Crystal	Space group	Theory	Calculated widest gap near the Fermi level [eV]	Calculated gap between filled and empty levels [eV]
Cd5ZnS2Te4	P1	r2SCAN+rVV10+SOC	0.736	0.736